Computed values

With r2SCAN+rVV10, we obtain for Sr2Sc2Sb2S in I4/mmm an interband ε2 (0.5 eV) of 22, an interband ε2 (0.75 eV) of 10, an interband ε2 (1 eV) of 5.8, an interband ε2 (1.25 eV) of 3.6, an interband ε2 (1.5 eV) of 3.4 and an interband ε2 (2 eV) of 7.1.
Calculations on HfZrFeCu in F-43m with r2SCAN yield an interband ε2 (3 eV) of 13 and an interband ε2 (5 eV) of 10.